Simulation summary

At the HSE06 level, CsRb2Ag3P2 (space group R-3m) shows a volume of 30.1 Å³ per atom.
According to HSE06, the (10-10) surface plane of Zn<sub>6</sub>S<sub>5</sub>Se (space group P31m) (thickness t = 17.2 Å) has an ionization potential of 6.65 eV.
According to HSE06, the neutral Cu interstitial in ScIn<sub>2</sub>S<sub>4</sub> (space group Imma) (pure-element reservoirs, 28-atom supercell) (remark: doubtful: it includes the strain energy of another functional's geometry) has a defect formation energy of -0.24 eV.
According to PBEsol, the neutral Sn self-interstitial in Ba<sub>2</sub>AgZn<sub>3</sub>Sn<sub>4</sub> (space group P-4m2) (pure-element reservoirs, 30-atom supercell) has a defect formation energy of 1.91 eV.
According to LDA, the (100) surface plane of Rb<sub>2</sub>CuAuCl<sub>6</sub> (space group I4/mmm) (thickness t = 3.5 Å) (remark: doubtful: it includes the strain energy of another functional's geometry) has a surface energy of 0.29 J/m².
According to PBEsol, CsHBr<sub>2</sub> (space group I4/mcm) has a static permittivity of 7.0.
According to r2SCAN, Hf replacing Ti (next to 7 Al and 7 Ti) in Ti<sub>3</sub>Al<sub>2</sub> (space group R-3m) (substitution level 1/21) has a density of states within about 0.4 eV of the Fermi level of 0.633 states/eV per atom, a spin polarisation near the Fermi level of -9.55 %, a net spin moment of the cell of 10.13 μB and a largest spin moment on one atom of 0.874 μB.
At the r2SCAN level, the (101) surface plane of Sr<sub>2</sub>BiF<sub>2</sub> (space group I4/mmm) (thickness t = 11.6 Å) shows a surface energy of 0.67 J/m².
According to PET-OMat-S (machine-learned potential), ZrNiGa (space group P-62m) has an energy of formation of -0.65 eV per atom.
According to BEEF-vdW, In replacing Au in Y<sub>5</sub>Au<sub>2</sub>Sb (space group I4/mcm) (substitution level 1/8) has a density of states within about 0.4 eV of the Fermi level of 0.928 states/eV per atom.
At the HSE06 level, In replacing Zn in BaZnSe<sub>2</sub> (space group P4<sub>2</sub>/m) (substitution level 1/8) shows a substitution energy of 1.95 eV.
According to PBEsol, the (110) surface plane of MoMnIrSi (space group F-43m) (thickness t = 4.2 Å) (remark: doubtful) has a density of states within about 0.2 eV of the Fermi level of 0.726 states/eV per atom, a spin polarisation near the Fermi level of 5.01 % and a largest spin moment on one atom of 3.056 μB.
According to mBEEF, K<sub>2</sub>LiAgTiS<sub>4</sub> (space group P1) (remark: doubtful: it includes the strain energy of another functional's geometry) has an energy of mixing from K2Ag2TiS4 and K2Li2TiS4 in the P1 structure of 9.186 meV/atom.
According to r2SCAN, Si replacing Ga in Ca<sub>2</sub>AuGa (space group Fm-3m) (substitution level 1/8) has a lattice constant a of 7.247 Å, a mean distance from the doped site to its 8 nearest neighbours of 3.089 Å and a change in volume per atom of -0.285 %.
At the HSE06 level, the (110) surface plane of HgGeSe (space group Pmn2<sub>1</sub>) (thickness t = 9.9 Å) shows a calculated smallest direct gap of 1.167 eV.
According to HISS, the (110) surface plane of Co<sub>3</sub>Al (space group Fm-3m) (thickness t = 7.9 Å) (remark: doubtful: the cells may be in different spin or electronic states, so their differences needn't come from the stated change) has a net moment of 1.23 μB per atom.
According to HSE06, Cu substituting for Ag in ScPd9Ag2 (space group P4/mmm) (1 in 8) has a density of states within about 0.4 eV of the Fermi level of 0.605 states/eV per atom.
At the vdW-DF-C09 level, Bi replacing Ge in CaTiGeO<sub>5</sub> (space group C2/c) (substitution level 1/4) shows a net spin moment of the cell of 1 μB and a largest spin moment on one atom of 0.260 μB.
At the rMS-RPBEl level, the (110) surface plane of Ti<sub>3</sub>Ir (space group Fm-3m) (thickness t = 6.6 Å) (remark: doubtful: it includes the strain energy of another functional's geometry) shows a surface energy of 2.05 J/m².
At the rVV10 level, ZrPt2S2Se4 (space group P3m1) shows an elastic constant C33 of 40.06 GPa, an elastic constant C44 of 17.61 GPa and a Poisson's ratio (Hill average) of 0.247.
According to r2SCAN, Na replacing Zr in AlB2-type ZrB<sub>2</sub> (5.56% Na doping) has a lattice constant a of 3.166 Å, a lattice constant c of 3.559 Å, a mean distance from the doped site to its 12 nearest neighbours of 2.556 Å and a change in volume per atom of 0.111 %.
According to r2SCAN, Sb substituting for Te in Ga2S2Te (space group I41md) (1 in 8) has a net spin moment of the cell of 1 μB and a largest spin moment on one atom of 0.378 μB.
At the PBEsol level, MgHgZn4Te6 (space group P3m1) shows a bulk modulus of 45 GPa.
At the MACE-MPA-0 (machine-learned potential) level, Sn2SSe2Te (space group Imm2) (remark: without LO-TO splitting) shows a top optical phonon of 248 cm⁻¹.
At the r2SCAN level, PtSiS (space group Pca21) shows a calculated smallest direct gap of 1.917 eV.
At the AM05 level, a neutral vacancy on the P sublattice (site 4 of 5) in In<sub>6</sub>Al<sub>2</sub>P<sub>5</sub>Sb<sub>3</sub> (space group Pm) (pure-element reservoirs, 32-atom supercell) (remark: doubtful: it includes the strain energy of another functional's geometry) shows a defect formation energy of 1.87 eV.
At the PBEsol level, a (101)-cut slab of IrAuSn<sub>4</sub> (film thickness ~11 Å, {111}-oriented with respect to the parent cubic axes, Ge in place of the outermost Sn) shows a work function of 4.51 eV.
At the HSE06 level, the (101) surface plane of NbMoN (space group P4/nmm) (thickness t = 11.4 Å) shows a density of states within about 0.2 eV of the Fermi level of 0.367 states/eV per atom.
According to PBEsol, a neutral vacancy on the Pd sublattice (site 4 of 5) in MgSc<sub>3</sub>Pd<sub>12</sub> (space group P4/mmm) (pure-element reservoirs, 32-atom supercell) has a defect formation energy of 1.80 eV.
At the EAM (force field) level, the (100) surface plane of Ta<sub>4</sub>FeCo (space group I422) (thickness t = 9.0 Å) shows a surface energy of 2.51 J/m².
At the SevenNet-l3i5 (machine-learned potential) level, a neutral Se vacancy (site 5 of 6) in a sheet of TiSnSSe3 (36-atom cell, from the pure elements) shows a defect formation energy of 0.56 eV.
According to HSE06, Se substituting for Te in Rb2Cu2TiTe4 (space group C222) (1 in 16) has a calculated widest gap near the Fermi level of 1.611 eV and a calculated gap between filled and empty levels of 1.611 eV.